Calculated properties

boron impurity at a Σ13 (320)/[001] symmetric tilt grain boundary in face-centered cubic copper, segregant areal density 1.45 nm^-2
functional: PBEsol
remark: the same calculation in r2SCAN missed its lab check
most negative segregation energy among the sites, from the most stable site in bulk Cu (negative = attractive): -1.64 eV